{"compound": "delta-WN", "space_group": "P-6m2", "system": "(11-20) surface, 7.1 Å film", "method": "PBEsol", "average distance from each atom to its closest neighbor [Å]": 2.122, "slab thickness between the outermost nuclei [Å]": 5.545, "minimum distance between any two atoms [Å]": 2.081}
{"compound": "monoclinic manganese phosphorus trisulfide", "space_group": "C2/m, monoclinic", "system": "vanadium incorporated on the manganese sublattice, 1 in 6", "method": "LDA", "total magnetic moment per cell [μ_B]": 2, "largest on-site spin moment [μ_B]": 3.996}